{"formula": "barium platinum copper germanide (Ba2Pt4CuGe3)", "sg": "P-4m2", "xc": "PBEsol", "density of states within about 0.2 eV of the Fermi level [states/eV per atom]": 0.584}
{"formula": "intermetallic Co5Ag3", "sg": "P3m1", "case": "NSP calculation", "xc": "HLE17", "density of states within about 0.2 eV of the Fermi level [states/eV per atom]": 2.232}
{"formula": "Ti2HfVN4", "sg": "R3m", "case": "+3% biaxial strain in the (0001) plane", "xc": "LDA", "density of states within about 0.2 eV of the Fermi level [states/eV per atom]": 0.525}
{"formula": "intermetallic Au5Cd", "sg": "P-62m", "xc": "PBEsol", "density of states within about 0.2 eV of the Fermi level [states/eV per atom]": 0.280}
{"formula": "intermetallic TiPd2Ag4", "sg": "C2/m", "case": "+1% strain along [010], no Poisson relaxation", "xc": "PBEsol", "density of states within about 0.2 eV of the Fermi level [states/eV per atom]": 0.490, "energy relative to the unstrained cell [meV/atom]": 0.810, "uniaxial stress, positive in tension [GPa]": 1.770}
{"formula": "Ti2MoGe2Si4", "sg": "C222", "case": "ε_biax = -1.5% in the (100) plane", "xc": "r2SCAN-L", "density of states within about 0.2 eV of the Fermi level [states/eV per atom]": 0.286}
{"formula": "zirconium palladium selenide (Zr6PdSe2)", "sg": "P-62m", "case": "at a pressure of 5 GPa", "xc": "PBEsol", "density of states within about 0.2 eV of the Fermi level [states/eV per atom]": 0.561}
{"formula": "Te3As4", "sg": "R-3m", "case": "(0001) in-plane biaxial strain of +2.4%, no out-of-plane cell relaxation", "xc": "SCAN+rVV10", "density of states within about 0.2 eV of the Fermi level [states/eV per atom]": 0.085, "energy relative to the unstrained cell [meV/atom]": 12.04, "mean in-plane stress, positive in tension [GPa]": 3.152}
{"formula": "intermetallic Ti5Ag3", "sg": "P4/mmm", "xc": "PBEsol", "density of states within about 0.2 eV of the Fermi level [states/eV per atom]": 0.814, "spin polarisation near the Fermi level [%]": -1.07, "shear modulus (Hill average) [GPa]": 45.17, "Young's modulus (Hill average) [GPa]": 120.5, "elastic constant C11 [GPa]": 186.7, "elastic constant C12 [GPa]": 55.58}
{"formula": "Ca2La2Pd2CuAg", "sg": "Cm", "case": "at a pressure of 0.5 GPa", "xc": "PBEsol", "density of states within about 0.2 eV of the Fermi level [states/eV per atom]": 0.685}
{"formula": "Pd2Si", "sg": "Fm-3m", "xc": "r2SCAN", "density of states within about 0.2 eV of the Fermi level [states/eV per atom]": 0.571, "mean Fermi velocity [10⁵ m/s]": 5.901}
{"formula": "intermetallic TaNi3", "sg": "Pmmn", "xc": "OFR2", "density of states within about 0.2 eV of the Fermi level [states/eV per atom]": 0.618}
{"formula": "intermetallic Hf2CoIn", "sg": "P4/mmm", "xc": "PBEsol", "density of states within about 0.2 eV of the Fermi level [states/eV per atom]": 1.025, "mean Fermi velocity [10⁵ m/s]": 2.629, "spin polarisation near the Fermi level [%]": 3.59, "shear modulus (Hill average) [GPa]": 31.04, "Young's modulus (Hill average) [GPa]": 85.96, "elastic constant C11 [GPa]": 183.2}
{"formula": "intermetallic Nb4Ir3Pt", "sg": "P2/m", "case": "at a pressure of 7.5 GPa", "xc": "SG4", "density of states within about 0.2 eV of the Fermi level [states/eV per atom]": 0.776}
{"formula": "intermetallic MnPt2Al", "sg": "Cmmm", "case": "ε_biax = +2% in the (010) plane", "xc": "r2SCAN", "remark": "not the ground state", "density of states within about 0.2 eV of the Fermi level [states/eV per atom]": 0.344, "mean Fermi velocity [10⁵ m/s]": 6.447, "spin polarisation near the Fermi level [%]": 21.18, "largest spin moment on one atom [μB]": 4.150, "orbital moment of the most magnetic element [μB]": 0.028, "energy relative to the unstrained cell [meV/atom]": 7.397}
{"formula": "tetragonal CsO2", "case": "ε_biax = -1.2% in the (001) plane", "xc": "PBEsol", "remark": "doubtful: the average over energy may be far from the value at the Fermi level itself, and can even change the other way", "density of states within about 0.2 eV of the Fermi level [states/eV per atom]": 2.178}
{"formula": "Ti3S4Te2", "sg": "C2/m", "xc": "r2SCAN+D3(BJ)", "density of states within about 0.2 eV of the Fermi level [states/eV per atom]": 0.252}
{"formula": "hafnium germanide (Hf2Ge)", "sg": "I4/mcm", "case": "ε_biax = +0.8% in the (110) plane", "xc": "HSE06", "remark": "doubtful", "density of states within about 0.2 eV of the Fermi level [states/eV per atom]": 0.353}
{"formula": "Nd2Co2Al", "sg": "Immm", "case": "at 20 GPa", "xc": "r2SCAN", "density of states within about 0.2 eV of the Fermi level [states/eV per atom]": 0.886, "spin polarisation near the Fermi level [%]": 17.79, "largest spin moment on one atom [μB]": 2.796}
{"formula": "Nb4W2CoCu", "sg": "R-3m", "xc": "HISS", "density of states within about 0.2 eV of the Fermi level [states/eV per atom]": 0.512, "spin polarisation near the Fermi level [%]": 17.56, "largest spin moment on one atom [μB]": 1.930}
{"formula": "B11 TiAg", "sg": "P4/nmm", "case": "+1.6% uniaxial strain along [110], other dimensions held", "xc": "PBEsol", "density of states within about 0.2 eV of the Fermi level [states/eV per atom]": 0.457, "energy relative to the unstrained cell [meV/atom]": 1.999, "uniaxial stress, positive in tension [GPa]": 2.415}
{"formula": "intermetallic Cr3Co", "sg": "Pm-3n", "case": "cell parameters taken from Cr3Pd", "xc": "r2SCAN", "density of states within about 0.2 eV of the Fermi level [states/eV per atom]": 0.830, "spin polarisation near the Fermi level [%]": 29.90, "largest spin moment on one atom [μB]": 1.612}
{"formula": "AgCO3", "sg": "R-3c", "case": "ε_biax = +1% in the (0001) plane", "xc": "SCAN", "density of states within about 0.2 eV of the Fermi level [states/eV per atom]": 0.488}
{"formula": "calcium lutetium selenide (CaLu3Se4)", "sg": "Cmmm", "xc": "optB88-vdW", "density of states within about 0.2 eV of the Fermi level [states/eV per atom]": 0.435, "shear modulus (Hill average) [GPa]": 37.39, "Young's modulus (Hill average) [GPa]": 96.77, "Poisson's ratio (Hill average)": 0.294, "longitudinal speed of sound in a polycrystal [km/s]": 4.013, "transverse speed of sound in a polycrystal [km/s]": 2.168}
{"formula": "B2 IrAl", "case": "+3% strain along [110], no Poisson relaxation", "xc": "HSE06", "remark": "doubtful", "density of states within about 0.2 eV of the Fermi level [states/eV per atom]": 0.172, "mean Fermi velocity [10⁵ m/s]": 6.219}
{"formula": "titanium cobalt platinum silicide (TiCo2PtSi5)", "sg": "P3m1", "xc": "MS2", "density of states within about 0.2 eV of the Fermi level [states/eV per atom]": 0.438}
{"formula": "Zr4SiCdC2", "sg": "P-6m2", "xc": "r2SCAN", "density of states within about 0.2 eV of the Fermi level [states/eV per atom]": 0.446}
{"formula": "intermetallic Ta4Pt5Pd", "sg": "P4/mmm", "xc": "r2SCAN", "density of states within about 0.2 eV of the Fermi level [states/eV per atom]": 0.586}
{"formula": "uranium iridium boride (UIr3B2)", "sg": "P6/mmm", "case": "+1.5% [0001] uniaxial strain", "xc": "HSE06", "density of states within about 0.2 eV of the Fermi level [states/eV per atom]": 0.211, "spin polarisation near the Fermi level [%]": 1.45, "largest spin moment on one atom [μB]": 2.031, "energy relative to the unstrained cell [meV/atom]": 3.346, "uniaxial stress, positive in tension [GPa]": 5.253}
{"formula": "Pt2In", "sg": "P63/mmc", "case": "at 15 GPa", "xc": "vdW-DF3-opt2", "density of states within about 0.2 eV of the Fermi level [states/eV per atom]": 0.276}
{"formula": "intermetallic Nb2Mo5", "sg": "R-3m", "xc": "MS0", "density of states within about 0.2 eV of the Fermi level [states/eV per atom]": 0.479}
{"formula": "WRu", "sg": "Imma", "xc": "BEEF-vdW", "density of states within about 0.2 eV of the Fermi level [states/eV per atom]": 1.080, "mean Fermi velocity [10⁵ m/s]": 3.133}